Computed values

Formula; Case; Method; Remark; Result
SiMe3(OH) adsorbed on Si(100)-(2×1), with one H on each dimer atom; coverage 0.85 per nm², intact; r2SCAN+rVV10; -; "surface deformation energy 0.01 eV; adsorbate deformation energy 0.03 eV; interaction energy between the deformed adsorbate and the deformed surface -0.41 eV; change in nonlocal dispersion energy on adsorption -0.27 eV"
W(NtBu)2(NMe2)2 adsorbed on amorphous SiO2 with 4.1 OH per nm²; coverage 0.34 per nm², intact; r2SCAN+rVV10; "one small patch, and a learned potential made the glass; the surface is metastable, as it has a lower form"; "surface deformation energy 0.17 eV; adsorbate deformation energy 0.19 eV; interaction energy between the deformed adsorbate and the deformed surface -1.66 eV; change in nonlocal dispersion energy on adsorption -0.59 eV"
aniline adsorbed on hydroxylated β-Ga2O3(010), with 5.8 terminal OH and 5.8 bridging OH per nm²; coverage 0.73 per nm², intact; r2SCAN+rVV10; -; "surface deformation energy 0.40 eV; adsorbate deformation energy 0.04 eV; interaction energy between the deformed adsorbate and the deformed surface -1.67 eV; change in nonlocal dispersion energy on adsorption -0.40 eV"
HF on an a-Al₂O₃ surface with an OH density of 7.2 nm⁻²; coverage 0.90 per nm², intact; r2SCAN+rVV10; "one small patch, and a learned potential made the glass; the surface is metastable, as it has a lower form; at best metastable, as a reacted form is lower in r2SCAN+rVV10"; "surface deformation energy 0.21 eV; adsorbate deformation energy 0.37 eV; interaction energy between the deformed adsorbate and the deformed surface -1.52 eV; change in nonlocal dispersion energy on adsorption -0.07 eV; ΔZPE_ads 0.05 eV; maximum harmonic frequency of the adsorbate 1911 cm-1"
adsorbed SiH₃Cl on unpassivated Ge(100) with a p(2×2) buckled-dimer reconstruction; coverage 0.78 per nm², intact; r2SCAN+rVV10; at best metastable, as a reacted form is lower in r2SCAN+rVV10; "surface deformation energy 0.02 eV; adsorbate deformation energy 0.02 eV; interaction energy between the deformed adsorbate and the deformed surface -0.49 eV; change in nonlocal dispersion energy on adsorption -0.22 eV; ΔZPE_ads 0.02 eV; maximum harmonic frequency of the adsorbate 2274 cm-1"
HNMe2 adsorbed on bare monoclinic HfO2(-111); coverage 0.76 per nm², intact; r2SCAN+rVV10; -; "surface deformation energy 0.21 eV; adsorbate deformation energy 0.03 eV; interaction energy between the deformed adsorbate and the deformed surface -1.92 eV; change in nonlocal dispersion energy on adsorption -0.32 eV"
WOCl₄/hydroxylated anatase TiO₂(001), terminal OH density 4.7 nm⁻²; coverage 0.78 per nm², intact; r2SCAN+rVV10; the real surface's reconstruction is left out; "surface deformation energy 2.20 eV; adsorbate deformation energy 1.84 eV; interaction energy between the deformed adsorbate and the deformed surface -5.25 eV; change in nonlocal dispersion energy on adsorption -0.63 eV; ΔZPE_ads 0.03 eV; maximum harmonic frequency of the adsorbate 953 cm-1"
EtOH adsorbed on β-Si3N4(0001) with 6.0 OH and 6.0 NH per nm²; coverage 0.67 per nm², intact; r2SCAN+rVV10; the surface is metastable, as it has a lower form; "surface deformation energy 0.32 eV; adsorbate deformation energy 0.02 eV; interaction energy between the deformed adsorbate and the deformed surface -1.13 eV; change in nonlocal dispersion energy on adsorption -0.19 eV"
Hf(MeCp)2Me(OMe) adsorbed on Ru(0001), with a full layer of H in fcc hollows; coverage 0.63 per nm², intact; r2SCAN+rVV10; -; "surface deformation energy 0.01 eV; adsorbate deformation energy 0.03 eV; interaction energy between the deformed adsorbate and the deformed surface -0.90 eV; change in nonlocal dispersion energy on adsorption -0.74 eV"
AlMe2(OiPr) adsorbed on bare C54-TiSi2(001); coverage 0.64 per nm², intact; r2SCAN+rVV10; "the thin slab distorts; the surface is metastable, as it has a lower form; a bond of the surface opens"; "surface deformation energy 0.67 eV; adsorbate deformation energy 2.12 eV; interaction energy between the deformed adsorbate and the deformed surface -5.47 eV; change in nonlocal dispersion energy on adsorption -0.63 eV"
RuCp2 adsorbed on bare Si0.5Ge0.5(100), with buckled dimers (p(2×2)); coverage 0.82 per nm², intact; r2SCAN+rVV10; "partly dissociated, with a bond stretched by over 18%; one random arrangement of the alloy"; "surface deformation energy 0.65 eV; adsorbate deformation energy 4.32 eV; interaction energy between the deformed adsorbate and the deformed surface -6.72 eV; change in nonlocal dispersion energy on adsorption -0.59 eV"